Computed values

According to one-shot HSE06 on r²SCAN+rVV10 orbitals and geometries, an isolated slab with 4 metal-atom layers built from bulk non-polar Pbcn Hf$_{0.5}$Zr$_{0.5}$O$_2$ in the (110) orientation (indexed with a = 5.0 Å, b = 5.7 Å, c = 5.2 Å, alternating Hf/Zr layers, coverage of 2 H$_2$O per 39 Å² surface cell on each side) (remark: the same calculation in r2SCAN+rVV10 missed its lab check) has a surface energy (mean of both faces, relative to the crystal and free H2O at 0 K) of 0.00 J/m² and an energy change from the bare film (per H2O taken up, negative if favorable) of -1.740 eV.